Simulation summary

## diamond cubic Si (space group Fd-3m), interstitial Cl, in its lowest form at each charge
r2SCAN results
lowest eigenvalue of the elastic dipole tensor in charge state 0 (positive for lattice expansion): 5.0 eV
median of the three elastic dipole tensor eigenvalues for the defect with charge 0 (positive when the crystal tends to expand): 6.9 eV
highest principal component of the elastic dipole tensor, P_max (charge state 0, positive for expansion of the host): 21.9 eV